Cu in Fm-3m, randomly placed Hf atoms on Cu sites, 2.9 per 100 lattice sites, atoms at rest, averaged over directions | LDA + Kubo-Greenwood on PBEsol geometries | residual (zero-temperature) resistivity: 26.0 μΩ-cm | residual electrical resistivity normalized by defect concentration: 9.0 μΩ cm per % of sites